DFT results

r2SCAN gives Re on Si's site in 4H-SiC (P63mc) (4H polytype, charge -1, on the Si site with 4 C at 1.89 to 1.90 Å) (remark: such values missed their lab check; the frozen core may make Si's shifts 10 to 20% too large) an initial-state Si 2p binding-energy shift from the perfect crystal (one atom 3.0 Å from the defect's centre) of -0.48 eV, an initial-state Si 2p binding-energy shift from the perfect crystal (mean over 8 atoms 3.1 Å from the defect's centre) of -0.49 eV and an initial-state Si 2p binding-energy shift from the perfect crystal (mean over 2 atoms 3.2 Å from the defect's centre) of -0.46 eV.

r2SCAN gives the (K_{i} + C_{O}) complex in α-quartz silica (#154) (charge state -1) (remark: such values missed their lab check; the frozen core may make Si's shifts 10 to 20% too large) an initial-state Si 2p binding-energy shift from the perfect crystal (one atom 1.6 Å from the defect's centre) of -1.55 eV, an initial-state Si 2p binding-energy shift from the perfect crystal (one atom 3.5 Å from the defect's centre) of -1.52 eV, an initial-state Si 2p binding-energy shift from the perfect crystal (one atom 4.2 Å from the defect's centre) of -0.96 eV, an initial-state Si 2p binding-energy shift from the perfect crystal (one atom 4.4 Å from the defect's centre) of -1.62 eV and an initial-state Si 2p binding-energy shift from the perfect crystal (one atom 4.5 Å from the defect's centre) of -1.63 eV.